Q: What does DFT-LDA give for hexagonal U-Hg compound UHg2 [P6/mmm]?
A: The lowest optical phonon frequency at Γ (imaginary shown as negative) is 50.51 1/cm.

Task: estimate the r²SCAN result for monoclinic Sb2SSe2 [Cc] (remark: doubtful: it relaxed to a cell whose proportions differ from the given one's by over 8%).
Answer: lowest optical phonon frequency at Γ (imaginary shown as negative) 20.25 1/cm

Task: estimate the rVV10 result for monoclinic CBr3F3Si [C2/m].
Answer: lowest optical phonon frequency at Γ (imaginary shown as negative) 14.49 1/cm

Task: estimate the MACE-MPA-0 (machine-learned potential) result for trigonal Mn-Ta-Nb compound MnTaNb [P3m1].
Answer: lowest optical phonon frequency at Γ (imaginary shown as negative) 132.6 1/cm

Q: What does MACE-MPA-0 (machine-learned potential) give for tetragonal V-Ni compound V7Ni [I4/mmm]?
A: The lowest optical phonon frequency at Γ (imaginary shown as negative) is 142.2 1/cm.

Task: estimate the PET-OMat-S (machine-learned potential) result for hexagonal SnTi4SiN2 [P-6m2].
Answer: lowest optical phonon frequency at Γ (imaginary shown as negative) 98.70 1/cm

Task: estimate the PET-OMAD-S (machine-learned potential) result for orthorhombic V-In compound V3In [Cmcm] (remark: doubtful: it relaxed to a cell whose proportions differ from the given one's by over 8%).
Answer: lowest optical phonon frequency at Γ (imaginary shown as negative) -106.4 1/cm

Task: estimate the PET-OMat-S (machine-learned potential) result for trigonal FeCuNaTeSe [P3m1].
Answer: lowest optical phonon frequency at Γ (imaginary shown as negative) 22.95 1/cm

Task: estimate the DFT-LDA result for tetragonal Fe2CoAlC (iron cobalt aluminum carbide) [P4/mmm] (remark: doubtful).
Answer: lowest optical phonon frequency at Γ (imaginary shown as negative) 186.2 1/cm

Task: estimate the PET-OMat-S (machine-learned potential) result for hexagonal Ho-Fe-Zn compound HoFe3Zn2 [P6/mmm].
Answer: lowest optical phonon frequency at Γ (imaginary shown as negative) 40.89 1/cm

Q: What does PET-OMat-S (machine-learned potential) give for orthorhombic W-Ru-Co compound W2RuCo5 [Amm2]?
A: The lowest optical phonon frequency at Γ (imaginary shown as negative) is 102.4 1/cm.

Q: What does PET-OMat-S (machine-learned potential) give for Ru2RhNiAl4 [P4mm]?
A: The lowest optical phonon frequency at Γ (imaginary shown as negative) is 94.65 1/cm.